1. CdZnS2 in R3m: DFT-PBEsol shear modulus (Hill average) 23.53 GPa, Young's modulus (Hill average) 63.31 GPa, elastic constant C11 102.2 GPa, elastic constant C12 49.27 GPa, elastic constant C13 47.10 GPa
2. pyrite-type PtBi2 in Pa-3: PET-OMAD-S (machine-learned potential) shear modulus (Hill average) 27.43 GPa, Young's modulus (Hill average) 74.54 GPa, elastic constant C11 125.6 GPa, elastic constant C12 68.99 GPa, elastic constant C44 26.85 GPa, Poisson's ratio (Hill average) 0.359